Computed values

Ba<sub>6</sub>PtZn<sub>2</sub> in P2<sub>1</sub>/c, #14
functional: r2SCAN
minimum Ba–Pt interatomic distance: 3.07 Å
minimum Ba–Zn interatomic distance: 3.44 Å

ZrPd<sub>5</sub>As in P4/mmm, #123
functional: r2SCAN
minimum Pd–As interatomic distance: 2.53 Å
nearest-neighbour Pd–Pd distance: 2.83 Å
minimum Zr–Pd interatomic distance: 2.83 Å

RbSiS<sub>3</sub> in P-1, #2
functional: r²SCAN+rVV10
minimum Si–S interatomic distance: 2.14 Å
nearest-neighbour S–S distance: 2.14 Å
minimum Rb–S interatomic distance: 3.35 Å

Rb<sub>2</sub>Zr(IO<sub>3</sub>)<sub>6</sub> in R-3, #148
functional: r2SCAN
minimum I–O interatomic distance: 1.80 Å
minimum Zr–O interatomic distance: 2.08 Å
minimum Rb–O interatomic distance: 3.01 Å